trigonal ordered Ga$_{0.5}$Al$_{0.5}$P$_{0.5}$Sb$_{0.5}$(11$\bar{2}$0) surface (space group No. 156), slab thickness = 8.2 Å; LAK (remark: doubtful: it includes the strain energy of another functional's geometry); surface energy 0.5 J/m²
trigonal TiNbAlC (space group No. 164), Mo atom occupying a Ti lattice site, 1/8 substitution; vdW-DF2 (remark: doubtful: it includes the strain energy of another functional's geometry); substitution energy 0.8 eV
SnGeSi8C10 (space group Pm); GFN1-xTB (tight binding); hole mass (harmonic mean over directions) 1.041 m_e; shear modulus (Hill average) 125.2 GPa; Young's modulus (Hill average) 309.9 GPa; highest zone-centre vibration of the computed cell 816.7 cm⁻¹; energy of mixing from SnSi4C5 and GeSi4C5 in the R3m structure -6.333 meV/atom
monoclinic NiSePS$_{2}$ (space group No. 5); PBE+D3(BJ); lattice constant a 5.851 Å; lattice constant b 10.21 Å; lattice constant c 6.506 Å; density 4.156 g/cm³; mean distance to the nearest neighbour 2.155 Å; β of the conventional cell 106.9 °